Calculated properties

BaSr2CdGe4Si [Cm]; LDA (remark: doubtful: it includes the strain energy of another functional's geometry); energy of mixing from Sr3CdGe4Si and Ba3CdGe4Si in the Cm structure: 13.54 meV/atom